{"compound": "rhombohedral GaF3", "system": "(10-10) surface plane, 4.3 Å thick film", "method": "HSE06@PBE", "E_vac − E_CBM [eV]": 5.21}